According to r²SCAN+rVV10, Ba4NiRh2Zn (P-6m2) has a Ba 5d PDOS at EF (states/eV/Ba atom) of 0.36, a Ni 3d PDOS at EF (states/eV/Ni atom) of 0.23, a Rh 4d PDOS at EF (states/eV/Rh atom) of 0.20 and a Zn 3d PDOS at EF (states/eV/Zn atom) of 0.003.